Computed values

Formula; Symmetry; Theory; Result
Ba8Sn2Ge; C2/m, monoclinic; r2SCAN meta-GGA; local magnetic moment on Ge -0.08 Bohr magnetons
ScTi3Co4; P4/mmm; r2SCAN meta-GGA; "single-crystal elastic constant C11 258 GPa; single-crystal elastic constant C12 91.5 GPa; single-crystal elastic constant C13 87.3 GPa; single-crystal elastic constant C33 259 GPa; single-crystal elastic constant C44 82.6 GPa; single-crystal elastic constant C66 87.6 GPa"
Co4AlSe8; F-43m, cubic; r2SCAN meta-GGA; formation energy from the elements -0.42 eV atom⁻¹
Rh2Se3; P-31c, trigonal; r2SCAN meta-GGA; Rh–Se nearest-neighbor distance 2.47 angstrom
Na2Pa2O5Cl2; I4/mmm, tetragonal; r²SCAN shifted to the HSE06 gap; "refractive index in the long-wavelength limit 1.81; high-frequency dielectric constant 3.27; refractive index at 589 nm 1.84; birefringence in the long-wavelength limit 0.024; Δn at 589 nm 0.026; Abbe number 34"
CoRuZnGe; F-43m, cubic; r2SCAN meta-GGA; net magnetic moment μ 0.00 μB/atom
Al4SnSe7; Pc, monoclinic; r²SCAN+rVV10; K0 33 GPa
Ca2Rh5Sn4; Fmmm, orthorhombic; r2SCAN meta-GGA; "Ca-3d N(EF) per eV per Ca atom 0.19; Rh-4d N(EF) per eV per Rh atom 0.42; Sn-5s N(EF) per eV per Sn atom 0.046; Sn-5p N(EF) per eV per Sn atom 0.32"
BiCuSe2; Pnma; r²SCAN+rVV10; "single-crystal elastic constant C11 83.6 GPa; single-crystal elastic constant C12 28.2 GPa; single-crystal elastic constant C13 35.7 GPa; single-crystal elastic constant C22 90.4 GPa; single-crystal elastic constant C23 45.4 GPa; single-crystal elastic constant C33 70.4 GPa"
Y4Co3Ga16; P4/mmm; r2SCAN meta-GGA; "imaginary dielectric function ε2 (interband only) at 3 eV 24; imaginary dielectric function ε2 (interband only) at 5 eV 8.2"
La2Rh4Sn3As; P-4m2, tetragonal; r2SCAN meta-GGA; "real part ε1 of the complex permittivity for 633 nm light 1.2; optical dielectric constant (imaginary part, 633 nm) 15"
Ag3RuCl2F6; C2/m, monoclinic; r2SCAN meta-GGA; "average Bader volume per Ag atom 20.3 Å3; average Bader volume per Ru atom 9.6 Å3; average Bader volume per Cl atom 26.7 Å3; average Bader volume per F atom 13.7 Å3"
CoNi5Ir2; Pbam, orthorhombic; r2SCAN meta-GGA; "modulus of the Co atomic spin moment with SO coupling 2.16 Bohr magnetons; modulus of the Ni atomic spin moment with SO coupling 0.93 Bohr magnetons; modulus of the Ir atomic spin moment with SO coupling 0.76 Bohr magnetons; total spin magnetic moment with spin-orbit coupling 7.97 μB per formula unit"
Na3NpV2S6; C2/m, monoclinic; r2SCAN meta-GGA; net magnetic moment μ 0.67 μB/atom
Nb(S2)(P2S6); Cmce, orthorhombic; HSE06 hybrid DFT; calculated energy gap 2.25 eV
Na3Ac2BiS6; C2/m, monoclinic; r²SCAN shifted to the HSE06 gap+SOC; "refractive index in the long-wavelength limit 2.42; high-frequency dielectric constant 5.84; refractive index at 589 nm 2.62; birefringence in the long-wavelength limit 0.127; Δn at 589 nm 0.166; Abbe number 7.5"